DFT results

crystal & space group & system & theory & result \\
\hline
rhombohedral ZnSiCl$_6$ & R$\bar{3}$ & - & GGA-PBE & formation energy from the elements -0.9 eV atom⁻¹ \\
monoclinic NbWS$_4$ & Cm & +2.4% biaxial strain in the (100) plane, other dimensions held & optB88-vdW & near-Fermi-level density of states (DOS, window half-width ≈ 0.2 eV) 0.441 states/eV per atom \\
CaCu5-type SrCu$_5$ & P6/mmm & - & GGA-PBE & computed electronic band gap 0.0 eV \\
Ge2Sb2Se2Te3 & Cm & -2.4% biaxial strain in the (001) plane & GGA-PBEsol & E$_{strain}$ 12.13 meV atom⁻¹; average in-plane stress (tensile positive) -2.930 GPa \\
tetragonal Fe$_2$CoPd & P4/mmm & -4.5% biaxial strain in the (001) plane & vdW-DF-cx & near-Fermi-level density of states (DOS, window half-width ≈ 0.2 eV) 0.983 states/eV per atom; average band velocity magnitude at E$_F$ 3.019 10⁵ m/s; spin polarization around the Fermi energy -62.75 %; maximum local spin moment 2.717 μ_B \\
B20 ruthenium monosilicide & - & -0.75% biaxial strain in the (001) plane & r²SCAN & E$_{strain}$ 1.464 meV atom⁻¹; average in-plane stress (tensile positive) -2.424 GPa \\
trigonal Ga$_5$AlAs$_6$ & P3m1 & +2.4% biaxial strain in the (0001) plane, other dimensions held & GGA-PBEsol & E$_{strain}$ 13.11 meV atom⁻¹; average in-plane stress (tensile positive) 3.761 GPa \\
trigonal RuCoNiSi$_6$ & P3m1 & at 10 GPa & r2SCAN+rVV10 & near-Fermi-level density of states (DOS, window half-width ≈ 0.2 eV) 0.299 states/eV per atom \\
orthorhombic Ag$_2$CuSn & Pmn2$_1$ & at 4 GPa & GGA-PBEsol & volume per atom 16 Å^3/atom \\
orthorhombic Sn$_3$MgO$_4$ & Amm2 & - & PBE+D3(BJ) & electron effective mass m* 0.32 m_e \\
CrNbO4 & I-4m2 & -0.5% biaxial strain in the (110) plane & r²SCAN & out-of-plane strain ε$_⊥$ for the (110) orientation 0.525 % \\
η-AuSn$_4$ & Ccce & +0.5% biaxial strain in the (001) plane & GGA-PBEsol & near-Fermi-level density of states (DOS, window half-width ≈ 0.2 eV) 0.442 states/eV per atom; E$_{strain}$ 0.332 meV atom⁻¹; average in-plane stress (tensile positive) 0.497 GPa \\